compound  symmetry  case  method  result
Ru2CoAl2  I4/mmm  -  PET-OMat-S (machine-learned potential)  elastic constant C44 118.9 GPa; Poisson's ratio (Hill average) 0.302; longitudinal speed of sound in a polycrystal 5.988 km/s; transverse speed of sound in a polycrystal 3.191 km/s; elastic Debye temperature 446.1 K
rhombohedral Al₂CoFe₄  R3̄m, rhombohedral  -  EAM (force field)  elastic constant C44 55.03 GPa; Poisson's ratio (Hill average) 0.293; longitudinal speed of sound in a polycrystal 5.922 km/s; transverse speed of sound in a polycrystal 3.203 km/s; elastic Debye temperature 458.9 K
trigonal WNb₂Si₃C₆  P3m1, trigonal  -  PET-OMat-S (machine-learned potential)  elastic constant C44 46.57 GPa; Poisson's ratio (Hill average) 0.328; longitudinal speed of sound in a polycrystal 7.049 km/s; transverse speed of sound in a polycrystal 3.563 km/s; elastic Debye temperature 516.4 K
tetragonal NiGe  P4/mmm, tetragonal  at the lattice parameters of NiSi  CHGNet 0.3.0 (machine-learned potential)  elastic constant C44 35.41 GPa; Poisson's ratio (Hill average) 0.452; longitudinal speed of sound in a polycrystal 6.807 km/s; transverse speed of sound in a polycrystal 2.008 km/s; elastic Debye temperature 305.1 K
tetragonal AlAgSe₂  P4₂/m, tetragonal  -  SevenNet-0 (machine-learned potential)  elastic constant C44 1.52 GPa; Poisson's ratio (Hill average) 0.238; longitudinal speed of sound in a polycrystal 1.742 km/s; transverse speed of sound in a polycrystal 1.021 km/s; elastic Debye temperature 104.1 K
Ni3AuIn2  P6/mmm  -  PET-OMat-S (machine-learned potential)  elastic constant C44 31.95 GPa; Poisson's ratio (Hill average) 0.350; longitudinal speed of sound in a polycrystal 4.026 km/s; transverse speed of sound in a polycrystal 1.933 km/s; elastic Debye temperature 250.7 K
tetragonal Al₈P₂As₄BiSb  I4̄2m, tetragonal  -  PET-OMat-S (machine-learned potential)  elastic constant C44 45.82 GPa; Poisson's ratio (Hill average) 0.263; longitudinal speed of sound in a polycrystal 5.399 km/s; transverse speed of sound in a polycrystal 3.062 km/s; elastic Debye temperature 348.3 K
Cr2Ti3Hf2N7  R3m  -  PET-OMat-S (machine-learned potential)  elastic constant C44 163.2 GPa; Poisson's ratio (Hill average) 0.246; longitudinal speed of sound in a polycrystal 7.272 km/s; transverse speed of sound in a polycrystal 4.221 km/s; elastic Debye temperature 648.4 K
trigonal Co₂MgCaSi₂  P3̄m1, trigonal  -  PET-OMat-S (machine-learned potential)  elastic constant C44 46.73 GPa; Poisson's ratio (Hill average) 0.220; longitudinal speed of sound in a polycrystal 6.293 km/s; transverse speed of sound in a polycrystal 3.771 km/s; elastic Debye temperature 490.4 K
rhombohedral Mg₇Se₆Te  R3m, rhombohedral  -  SevenNet-l3i5 (machine-learned potential)  elastic constant C44 15.91 GPa; Poisson's ratio (Hill average) 0.312; longitudinal speed of sound in a polycrystal 4.505 km/s; transverse speed of sound in a polycrystal 2.356 km/s; elastic Debye temperature 258.4 K
rhombohedral Al₃RhMg₂  R3̄m, rhombohedral  -  PET-MAD-S 1.6 (machine-learned potential)  elastic constant C44 66.27 GPa; Poisson's ratio (Hill average) 0.209; longitudinal speed of sound in a polycrystal 6.659 km/s; transverse speed of sound in a polycrystal 4.040 km/s; elastic Debye temperature 520.1 K
hexagonal In₂Sr  P6/mmm, hexagonal  -  PET-OMAD-S (machine-learned potential)  elastic constant C44 26.98 GPa; Poisson's ratio (Hill average) 0.257; longitudinal speed of sound in a polycrystal 2.850 km/s; transverse speed of sound in a polycrystal 1.630 km/s; elastic Debye temperature 175.7 K
HfV2N  P4/nmm  -  PET-OMAD-S (machine-learned potential)  elastic constant C44 33.69 GPa; Poisson's ratio (Hill average) 0.343; longitudinal speed of sound in a polycrystal 5.579 km/s; transverse speed of sound in a polycrystal 2.727 km/s; elastic Debye temperature 393.3 K
hexagonal Ga₂Al₃MnY₃  P6̄2m, hexagonal  -  MACE-MPA-0 (machine-learned potential)  elastic constant C44 69.26 GPa; Poisson's ratio (Hill average) 0.222; longitudinal speed of sound in a polycrystal 5.467 km/s; transverse speed of sound in a polycrystal 3.267 km/s; elastic Debye temperature 395.1 K
hexagonal NiZr₂Si₃  P6₃/mmc, hexagonal  -  SevenNet-0 (machine-learned potential)  elastic constant C44 61.93 GPa; Poisson's ratio (Hill average) 0.324; longitudinal speed of sound in a polycrystal 6.540 km/s; transverse speed of sound in a polycrystal 3.338 km/s; elastic Debye temperature 454.6 K
tetragonal Gd₃O₂F₄  I4/mmm, tetragonal  -  SevenNet-0 (machine-learned potential)  elastic constant C44 47.10 GPa; Poisson's ratio (Hill average) 0.282; longitudinal speed of sound in a polycrystal 4.235 km/s; transverse speed of sound in a polycrystal 2.335 km/s; elastic Debye temperature 327.1 K
trigonal Rh₂MoTi₃  P3̄m1, trigonal  -  MACE-MPA-0 (machine-learned potential)  elastic constant C44 80.49 GPa; Poisson's ratio (Hill average) 0.349; longitudinal speed of sound in a polycrystal 6.114 km/s; transverse speed of sound in a polycrystal 2.943 km/s; elastic Debye temperature 398.7 K
trigonal YGeTaO₆  P3̄1c, trigonal  -  SevenNet-l3i5 (machine-learned potential)  elastic constant C44 69.52 GPa; Poisson's ratio (Hill average) 0.306; longitudinal speed of sound in a polycrystal 6.147 km/s; transverse speed of sound in a polycrystal 3.249 km/s; elastic Debye temperature 465.6 K
tetragonal Zn₄O₃Se  I4̄2m, tetragonal  at the lattice parameters of Zn₄O₃S  MACE-MPA-0 (machine-learned potential)  elastic constant C44 46.06 GPa; Poisson's ratio (Hill average) 0.388; longitudinal speed of sound in a polycrystal 5.402 km/s; transverse speed of sound in a polycrystal 2.314 km/s; elastic Debye temperature 324.0 K
hexagonal ScS  P6₃/mmc, hexagonal  -  PET-OMat-S (machine-learned potential)  elastic constant C44 72.90 GPa; Poisson's ratio (Hill average) 0.275; longitudinal speed of sound in a polycrystal 6.643 km/s; transverse speed of sound in a polycrystal 3.698 km/s; elastic Debye temperature 466.1 K
tetragonal NiPd₃Fe₄  I4/mmm, tetragonal  -  SevenNet-l3i5 (machine-learned potential)  elastic constant C44 44.06 GPa; Poisson's ratio (Hill average) 0.394
rhombohedral Ga₇P₂AsSb₄  R3m, rhombohedral  -  PET-OMAD-S (machine-learned potential)  elastic constant C44 27.16 GPa; Poisson's ratio (Hill average) 0.273; Vickers hardness (empirical estimate) 4.580 GPa; longitudinal speed of sound in a polycrystal 4.300 km/s; transverse speed of sound in a polycrystal 2.404 km/s; elastic Debye temperature 272.0 K
hexagonal ScRbTe₂  P6₃/mmc, hexagonal  -  SevenNet-0 (machine-learned potential)  elastic constant C44 11.48 GPa; Poisson's ratio (Hill average) 0.299; longitudinal speed of sound in a polycrystal 2.995 km/s; transverse speed of sound in a polycrystal 1.604 km/s; elastic Debye temperature 162.9 K
tetragonal CuIr₃Ti₂Si₄  P4̄m2, tetragonal  -  PET-OMat-S (machine-learned potential)  elastic constant C44 33.98 GPa; Poisson's ratio (Hill average) 0.399